DFT results

ordered PtSe0.5S0.5 (Fmmm) / hybrid DFT (HSE06) / E_mix (ref. PtS and PtSe, both P42/mmc) 24.23 meV atom⁻¹